First-principles data

Si(111) with one H bonded to every outermost Si atom, etch step (*Si)3SiH + H2O(g) + H2O(g) → (*Si)3Si(OH) + H2(g) + H2O(g) (H2O replacing H, with a second H2O as the proton's relay), 1.15 nm² cell; transition-state theory on rev-vdW-DF2//r2SCAN+rVV10 (remark: r2SCAN+rVV10 missed its lab check on barriers); log10 of the rate constant of crossing the barrier in s⁻¹ (from the adsorbed state, 25 °C) -6.7; log10 of the rate constant of crossing the barrier in s⁻¹ (from the adsorbed state, 250 °C) 0.3; log10 of the rate constant of crossing the barrier in s⁻¹ (from the adsorbed state, 600 °C) 3.9